DFT results

With TASK, we obtain for PbZn4SeTe4 (space group R3m) (in the unit cell of CdZn4SeTe4) a calculated band gap of 1.70 eV.
Calculations on Pd7Li (space group Fm-3m) with LDA yield a density of states within about 0.2 eV of the Fermi level of 1.441 states/eV per atom.
With HSE06, we obtain for V2PdSi2 (space group Immm) (on the lattice of Ti2PdSi2) a density of states within about 0.2 eV of the Fermi level of 0.269 states/eV per atom.
Calculations on La2CdO2 (space group Fmmm) with r2SCAN yield a calculated band gap of 0.00 eV.
Calculations on Cu2CdSiS2Te2 (space group C2) with LDA yield a volume of 22.3 Å³ per atom.
With WC, we obtain for Zr2BTe (space group R-3m) a volume of 19.2 Å³ per atom.
With SOGGA, we obtain for ZrSi2-type hafnium disilicide (+1.5% isotropic strain within the (010) plane) (remark: without LO-TO splitting) a top optical phonon of 428 cm⁻¹.
Calculations on HfCu3SeS3 (space group R3m) with HSE06 yield a calculated band gap of 0.00 eV.
Calculations on Mg2Cd2SeS3 (space group Pmm2) with LDA yield an energy of formation of -1.02 eV per atom.
With PBEsol, we obtain for MgScAlHfN4 (space group P2/m) a volume of 10.3 Å³ per atom.
Calculations on TiCuPt (space group P6_3/mmc) with HSE06 yield a density of states within about 0.2 eV of the Fermi level of 0.564 states/eV per atom.
With RPA@r2SCAN, we obtain for CaRhO6I (space group P312) an energy of formation of -1.28 eV per atom.